SrNi2O4 (P2_1/m) was studied in r²SCAN+U, where its E_f equals -1.66 eV atom⁻¹. MgMn2Te3 (P4/nmm) was studied in r²SCAN+rVV10, where its E_f equals -0.69 eV atom⁻¹. Within r²SCAN+rVV10, V9Si8O23F4 (P-1) is found to have an incompressibility of 56 GPa. CaGa2WTe6 (P1) was studied in r²SCAN, where its ρ equals 5.45 g cm⁻³, its energy relative to competing phases equals 73 meV/atom, its E_coh per atom equals 3.49 eV atom⁻¹ and its total DOS at the Fermi energy equals 0.08 per eV per atom. Within r²SCAN, BeB2O4 (P-1) is found to have a G-modulus of 167 GPa and a Young's modulus of elasticity of 414 GPa. Within r²SCAN, FeRuAl2 (Fm-3m) is found to have a ρ of 6.80 g cm⁻³ and an E_coh per atom of 4.99 eV atom⁻¹. TiIn2Ge (P2_1) was studied in r²SCAN, where its ρ equals 6.56 g cm⁻³, its E_coh per atom equals 3.64 eV atom⁻¹ and its total DOS at the Fermi energy equals 0.35 per eV per atom. Mg3Fe2Ga4Te12 (I-42m) was studied in r²SCAN+rVV10, where its largest atom-resolved magnetic moment equals 3.43 Bohr magnetons, its volume magnetization μ0M equals 0.00 T and its FM stabilisation energy against the most favourable competing order equals -392 meV per magnetic atom. Ag4ZnS3 (P21) was studied in PET-MAD, harmonic, on a structure that the potential relaxed and DFT didn't, where its frequency of the softest zone-centre optic mode with a machine-learning interatomic potential (negative when imaginary) equals 5 cm⁻¹, its maximum phonon frequency at Γ from a machine-learned interatomic potential (no NAC) equals 318 cm⁻¹, its minimum phonon frequency over cell-doubling q-points with a machine-learned interatomic potential (negative values denote imaginary frequencies) equals 5 cm⁻¹, its imaginary soft-mode frequency from an ML potential (most negative value, 0 if none) equals 0 cm⁻¹, its maximum phonon frequency (machine-learning potential) equals 323 cm⁻¹ and its average vibrational frequency calculated with a machine-learned force field equals 138 cm⁻¹. HfMo4C5 (I4/m) was studied in r²SCAN, where its total magnetic moment per atom equals 0.00 μB per atom. Li2SrCr2Se5 (P3) was studied in r²SCAN, where its volume per atom equals 21.5 Å³ per atom. Within r²SCAN+D4, LaTaN2S(102) surface (P4mm) is found to have a surface formation energy of 1.14 J/m^2.